Computed values

PBE0-D3(BJ) predicts that gaseous SiH3Br has a Si-H bond distance of 1.48 Å and a Si-Br bond distance of 2.22 Å. transition-state theory on rev-vdW-DF2//r²SCAN+rVV10 gives tetrakis(dimethylamido)hafnium adsorbed on a full inhibitor layer of ethanethiol (bound by EtSH → C2H5S* + ½ H2; 6.1 per nm²) on bare Cu(111) (1.48 nm² cell, gas at 10 Pa) (remark: not checked against measurements; with estimated vibrations) a log₁₀ of the equilibrium fractional surface coverage of the undissociated molecule at 250 °C, reactions excluded of -11.9.